Ca₂HgF₆ (Immm) was studied in r2SCAN+D3(BJ)-ATM, where its static εr equals 8.1.
Within r2SCAN+D3(BJ)-ATM, potassium germyl (P2₁/m) is found to have a static εr of 6.6.
Within DFT (PBEsol), NaSc₂NbO₆ (R3) is found to have a static εr of 18.8.
Within DFT (PBEsol), NaPbCl₃ (Pm) is found to have a static εr of 11.6.
Within DFT (r2SCAN), Al₂CS (I4̄2d) is found to have a static εr of 9.9.
AlInS₂Se (Cc) was studied in DFT (r2SCAN), where its static εr equals 7.5.
Sr₆GeO₈ (Fm3̄m) was studied in DFT (PBEsol), where its static εr equals 15.6.
Within DFT (PBEsol), ZnTaVO₆ (P1) (+3% biaxial strain in the (001) plane, other dimensions held) is found to have a static εr of 19.3.
Na2LiAg3C6 (R32) (+2.25% uniaxial strain along [11-20]) was studied in DFT (r2SCAN), where its static εr equals 5.0.
Within DFT (PBEsol), LuBS₃ (C2/m) (on the lattice of LaBS3) is found to have a static εr of 19.9.
BaMgOS (P6₃mc) (on the lattice of BaCdOS) was studied in DFT (PBEsol), where its static εr equals 10.7.
β-TaNO (+1.6% biaxial strain in the (010) plane) was studied in DFT (r2SCAN), where its static εr equals 25.6.
RbTaSe₂ (P6̄m2) was studied in DFT (PBEsol) (remark: doubtful), where its static εr equals 14.3.
Within DFT (PBEsol), Mg₄SeTe₃ (I4̄2m) is found to have a static εr of 7.9.
SrPtO₃ (P6₃22) was studied in r2SCAN+D3(BJ), where its static εr equals 9.2.
Within DFT (r2SCAN), PbSbO₂I (Cmcm) is found to have a static εr of 29.1.
InGaSTe2 (Cc) (-1.5% biaxial strain in the (001) plane, other dimensions held) was studied in DFT (PBEsol) (remark: doubtful), where its static εr equals 13.8.
Within DFT (PBEsol), RbHCl₂ (I4/mcm) is found to have a static εr of 7.3.
NaCd₂InSe₂S₂ (Fmm2) was studied in DFT (PBEsol) (remark: doubtful), where its static εr equals 9.3.
CsLuO₂ (P6₃/mmc) was studied in r2SCAN+D3(BJ)-ATM, where its static εr equals 16.3.
CsAuF6 (R-3) (-2% biaxial strain in the (10-10) plane) was studied in DFT (r2SCAN), where its static εr equals 4.3.
BeInAlSe₄ (I4̄) was studied in DFT (r2SCAN), where its static εr equals 9.1.
Within r2SCAN+D4, RbMgTlF4 (I4mm) (+1.2% biaxial strain in the (001) plane) is found to have a static εr of 14.0.
Ba₃HfZrTiO₉ (P3m1) was studied in DFT (r2SCAN) (remark: doubtful: two programs disagree under PBEsol), where its static εr equals 74.6.
Zn5Se2Te3 (I-4m2) was studied in DFT (r2SCAN), where its static εr equals 10.3.
Within DFT (PBEsol), Li₂GeI₄ (C2/m) is found to have a static εr of 24.0.
InGa₂AlO₆ (R3̄) (+1.5% biaxial strain in the (0001) plane, other dimensions held) was studied in DFT (PBEsol), where its static εr equals 14.6.
CdSbS2Br (C2/m) was studied in DFT (r2SCAN), where its static εr equals 34.6.
Within r2SCAN+D3(BJ), wurtzite-derived zinc silicon nitride (-1% biaxial strain in the (001) plane) is found to have a static εr of 9.0.
RbO₂Cl (Cmcm) (on the lattice of KO2Cl) was studied in DFT (r2SCAN), where its static εr equals 5.1.
Co₄P₄SeS₃ (R3) was studied in PBEsol+U, where its static εr equals 21.4.
RbKPtC₂ (P3m1) was studied in DFT (r2SCAN) (remark: doubtful), where its static εr equals 11.5.